{"compound": "S at the (11-23)[1-100] symmetric tilt grain boundary in hcp Ru", "system": "most stable interstitial site, one solute atom per 0.83 nm²", "method": "r2SCAN", "remark": "this method missed its lab check", "ΔE_seg (bulk Ru substitutional reference, negative = exothermic segregation) [eV]": -2.09}